Computed values

r²SCAN+rVV10 predicts that a C atom (in C6H18N3Ti; bonded to 3 H and N; one of 6 alike) of the adsorbed product of the step Ti(NMe2)4 → Ti(NMe2)3* + NMe2* on Ru(0001)-(2×2) with 0.25 ML of O in hcp sites (adsorbate coverage of 0.99 per nm²) (remark: the product may have lower forms) has a smallest bonded C–H distance of 1.09 Å, a maximum C–H bond length of 1.10 Å, a d_C-N of 1.44 Å and a height above the topmost non-hydrogen atom of the adsorbate-free surface of 4.4 Å.

r²SCAN + spin-orbit coupling predicts that Au3In [Pmmn] (after r2SCAN structural relaxation, unit cell with a < c < b) has a G/A (ballistic) across (001) of 0.691 ×10¹⁵ S/m², a G/A (ballistic) across (100) of 0.798 ×10¹⁵ S/m², a G/A (ballistic) across (010) of 0.758 ×10¹⁵ S/m², a G/A (ballistic) across (110) of 0.803 ×10¹⁵ S/m², a G/A (ballistic) across (101) of 0.778 ×10¹⁵ S/m² and a G/A (ballistic) across (011) of 0.731 ×10¹⁵ S/m².

LAK on r²SCAN geometries predicts that an O atom (bonded to 2 In and 1 Zn at 2.01 to 2.12 Å) in amorphous indium gallium zinc oxide with an atomic ratio of In:Ga:Zn = 3:1:2 (defect-free quenched configuration #5) (remark: such values missed their lab check; a learned potential made the glass) has a ¹⁷O QCC (C_Q) of 5.24 MHz.

rev-vdW-DF2 predicts that substitutional Ti at the Si site 0.6 Å below the Co/Si-terminated CoSi(100) surface has a vertical position of Ti above the clean surface's outermost atoms of -0.56 Å, a Ti offset from the lattice site of 0.08 Å, a shortest Ti–Co distance of 2.31 Å, a shortest Ti–Si distance of 2.69 Å, a Ti Bader charge of 1.21 e and a maximum host-atom displacement of 0.11 Å.

ωB97X-D3(BJ) predicts that gaseous Nb(NtBu)Br3⁻ (doublet, anion of: tribromo(tert-butylimido)niobium) has a zero-point energy correction of 3.508 eV.

LAK on r²SCAN geometries gives an O atom (bonded to 3 In; 2.48 Å from the defect) at an O vacancy (charge 0; the missing O was bonded to 1 In and 2 Ga; nearest metals Ga at 1.4 Å, In at 1.9 Å, Ga at 2.0 Å, In at 3.5 Å and In at 3.6 Å) in amorphous indium gallium zinc oxide with an atomic ratio of In:Ga:Zn = 4:1:1 (remark: such values missed their lab check; a learned potential made the glass) a ¹⁷O QCC (C_Q) of 4.73 MHz.

rev-vdW-DF2 gives an adatom of N on free-standing monolayer InSe (remark: the same atoms are lower as another defect; such values missed their lab check) a donor level (0/+) above E_v of 0.07 eV, a donor level (0/+) below E_c of 1.39 eV, a (+1/0) charge transition level relative to the vacuum level of -6.08 eV, an acceptor level (-/0) above E_v of 1.50 eV, an acceptor level (-/0) below E_c of -0.04 eV and a (0/-1) charge transition level relative to the vacuum level of -4.65 eV.

ωB97M-V//ωB97X-D3(BJ) gives the gas-phase dissociation GeMe2Cl2⁺ → GeMeCl2⁺ + CH3 (remark: not checked against measurements) an energy of dissociation at 0 K of 0.93 eV.

PBEsol ΔSCF on r²SCAN+rVV10 geometries predicts that a surface Si atom (bonded to O and 2 C, and to C of the adsorbate; 1.4 Å below the adsorbate-free surface's top heavy atom) beside reacted hexafluorobutadiene (turned into C5H3F6 (with CH3 from the slab, on Si)) on (101) surface of α-cristobalite SiO2 bearing 2.4 trimethylsiloxy and 2.4 OH groups per square nanometer (adsorbate coverage of 0.61 per nm²) (remark: its lab check passed, but had no case like this; one of several forms of this termination; other products may be lower) has an E_B(Si 2p3/2) (adsorbate-free surface E_vac = 0, calibrated to one experimental line) of 106.07 eV and a Si 2p3/2 chemical shift referenced to the substrate's own Si 2p3/2 line of -1.51 eV.

PBEsol gives perovskite SrTiO3 with 1 Zr for Ti in 4 formula units ((110) film at +2% biaxial strain, space group P1) (remark: not checked against measurements; for one orientation of the dopants) a strain energy referenced to the fully relaxed, stress-free cell of 37.0 meV per formula unit and an average in-plane stress σ_avg (> 0 for tension) of 4.9 GPa.

r2SCAN predicts that C impurity at the Σ7 (321)[-111] symmetric tilt grain boundary of face-centered cubic Cu (solute concentration at the boundary of 1 atom/0.96 nm²) (remark: only its sign was checked against measurements) has a change in ideal work of separation per segregant atom, Rice-Wang thermodynamic model, segregant at its most favourable site on either fracture surface (negative if embrittling) of -0.04 eV and a W_sep(segregated) − W_sep(clean), solute at the lowest-energy site on either fracture surface of -0.01 J/m².

scalar-relativistic Hartree-Fock predicts that the chromium–tungsten neutral-atom pair in isolation (pair energy minus the sum of the isolated-atom energies, lowest state found) (remark: not checked against measurements; lacks spin-orbit coupling, which matters here) has an interaction potential at an internuclear distance of 1 Å of 129.1 eV, an interaction potential at an internuclear distance of 1.1 Å of 78.37 eV, an interaction potential at an internuclear distance of 1.2 Å of 48.52 eV, an interaction potential at an internuclear distance of 1.3 Å of 30.83 eV, an interaction potential at an internuclear distance of 1.4 Å of 20.11 eV and an interaction potential at an internuclear distance of 1.5 Å of 13.55 eV.